Calculated properties

Ca2LaMoO6 [P21/c, No. 14] by r2SCAN+U -> shear modulus G 56.5 GPa, elastic modulus (E) 149 GPa, negative ratio of transverse to axial strain 0.31, mass density 4.95 g/cm3, inverse volume compressibility 133 GPa, universal anisotropy 0.27
NiMnVS4 [Imma, No. 74] by r2SCAN meta-GGA -> shear modulus G 44.0 GPa, elastic modulus (E) 112 GPa, negative ratio of transverse to axial strain 0.27, mass density 4.14 g/cm3, inverse volume compressibility 80.8 GPa, universal anisotropy 0.20
Ti4RhPt3 [Pm] by r2SCAN meta-GGA -> shear modulus G 62.4 GPa, elastic modulus (E) 168 GPa, negative ratio of transverse to axial strain 0.35, mass density 11.5 g/cm3, inverse volume compressibility 170 GPa, universal anisotropy 0.78
Na2U2SiO8F2 [I41/amd, No. 141] by r2SCAN meta-GGA -> shear modulus G 28.1 GPa, elastic modulus (E) 75.3 GPa, negative ratio of transverse to axial strain 0.34, mass density 5.33 g/cm3, inverse volume compressibility 77.2 GPa, universal anisotropy 3.5
Zr3Fe8Sn [R3m, No. 160] by r2SCAN meta-GGA -> shear modulus G 79.1 GPa, elastic modulus (E) 201 GPa, negative ratio of transverse to axial strain 0.27, mass density 7.84 g/cm3, inverse volume compressibility 145 GPa, universal anisotropy 0.17
Zr2Co2Pt [P4/mbm, No. 127] by r2SCAN meta-GGA -> shear modulus G 61.8 GPa, elastic modulus (E) 165 GPa, negative ratio of transverse to axial strain 0.33, mass density 10.4 g/cm3, inverse volume compressibility 161 GPa, universal anisotropy 0.32
CuBeGaSe3 [Cm, No. 8] by r2SCAN meta-GGA -> shear modulus G 38.2 GPa, elastic modulus (E) 97.4 GPa, negative ratio of transverse to axial strain 0.28, mass density 5.20 g/cm3, inverse volume compressibility 72.4 GPa, universal anisotropy 0.62
Sn5Se4 [P21/c, No. 14] by r2SCAN+rVV10 -> shear modulus G 10.7 GPa, elastic modulus (E) 28.5 GPa, negative ratio of transverse to axial strain 0.33, mass density 5.82 g/cm3, inverse volume compressibility 26.2 GPa, universal anisotropy 3.0
LaNiIrAs2 [P4/nmm] by r2SCAN meta-GGA -> shear modulus G 75.1 GPa, elastic modulus (E) 192 GPa, negative ratio of transverse to axial strain 0.28, mass density 10.2 g/cm3, inverse volume compressibility 145 GPa, universal anisotropy 0.19
TiRh6In5 [Cmmm, No. 65] by r2SCAN meta-GGA -> shear modulus G 66.5 GPa, elastic modulus (E) 177 GPa, negative ratio of transverse to axial strain 0.33, mass density 10.6 g/cm3, inverse volume compressibility 177 GPa, universal anisotropy 0.93
TlZnAsO4 [P21] by r2SCAN meta-GGA -> shear modulus G 17.3 GPa, elastic modulus (E) 45.6 GPa, negative ratio of transverse to axial strain 0.32, mass density 6.02 g/cm3, inverse volume compressibility 41.5 GPa, universal anisotropy 0.56
La4Mg3Al [R-3m, No. 166] by r2SCAN meta-GGA -> shear modulus G 22.8 GPa, elastic modulus (E) 56.8 GPa, negative ratio of transverse to axial strain 0.24, mass density 4.48 g/cm3, inverse volume compressibility 36.9 GPa, universal anisotropy 2.1
Sc2Pd4ZnIn [R-3m] by r2SCAN meta-GGA -> shear modulus G 36.0 GPa, elastic modulus (E) 99.1 GPa, negative ratio of transverse to axial strain 0.38, mass density 8.70 g/cm3, inverse volume compressibility 133 GPa, universal anisotropy 2.4
La5Te5S2 [C2/m, No. 12] by r2SCAN+rVV10 -> shear modulus G 23.8 GPa, elastic modulus (E) 62.4 GPa, negative ratio of transverse to axial strain 0.31, mass density 5.82 g/cm3, inverse volume compressibility 55.2 GPa, universal anisotropy 0.56
RhSb2O6 [P42/mnm, No. 136] by r2SCAN meta-GGA -> shear modulus G 81.7 GPa, elastic modulus (E) 216 GPa, negative ratio of transverse to axial strain 0.32, mass density 6.87 g/cm3, inverse volume compressibility 199 GPa, universal anisotropy 1.8
Ca2IrAl3 [P63/mmc] by r2SCAN meta-GGA -> shear modulus G 60.2 GPa, elastic modulus (E) 146 GPa, negative ratio of transverse to axial strain 0.21, mass density 5.01 g/cm3, inverse volume compressibility 82.2 GPa, universal anisotropy 0.13
Eu2Mo3O12 [C2/c] by r2SCAN meta-GGA -> shear modulus G 30.9 GPa, elastic modulus (E) 80.0 GPa, negative ratio of transverse to axial strain 0.30, mass density 5.50 g/cm3, inverse volume compressibility 61.6 GPa, universal anisotropy 0.49
GaNb3(PO4)6 [R3, No. 146] by r2SCAN meta-GGA -> shear modulus G 43.0 GPa, elastic modulus (E) 107 GPa, negative ratio of transverse to axial strain 0.24, mass density 3.21 g/cm3, inverse volume compressibility 65.2 GPa, universal anisotropy 1.5
C8H18Cl2Cu2S2 [P21/c] by r2SCAN+rVV10 -> shear modulus G 11.2 GPa, elastic modulus (E) 29.6 GPa, negative ratio of transverse to axial strain 0.32, mass density 2.09 g/cm3, inverse volume compressibility 27.4 GPa, universal anisotropy 1.5
Sr4Hf3TiO12 [P-1] by r2SCAN meta-GGA -> shear modulus G 93.9 GPa, elastic modulus (E) 238 GPa, negative ratio of transverse to axial strain 0.27, mass density 7.07 g/cm3, inverse volume compressibility 170 GPa, universal anisotropy 0.04
CaZr2Pd9 [P4/mmm, No. 123] by r2SCAN meta-GGA -> shear modulus G 70.0 GPa, elastic modulus (E) 182 GPa, negative ratio of transverse to axial strain 0.30, mass density 9.99 g/cm3, inverse volume compressibility 151 GPa, universal anisotropy 0.25
Y2PdPt3In2 [P3m1, No. 156] by r2SCAN meta-GGA -> shear modulus G 39.3 GPa, elastic modulus (E) 107 GPa, negative ratio of transverse to axial strain 0.36, mass density 11.3 g/cm3, inverse volume compressibility 127 GPa, universal anisotropy 0.12
La4NiIn [P21/m, No. 11] by r2SCAN meta-GGA -> shear modulus G 10.9 GPa, elastic modulus (E) 29.3 GPa, negative ratio of transverse to axial strain 0.35, mass density 6.60 g/cm3, inverse volume compressibility 31.5 GPa, universal anisotropy 2.8
La6Al2CO [Fm-3m] by r2SCAN meta-GGA -> shear modulus G 41.9 GPa, elastic modulus (E) 103 GPa, negative ratio of transverse to axial strain 0.23, mass density 5.63 g/cm3, inverse volume compressibility 64.7 GPa, universal anisotropy 0.06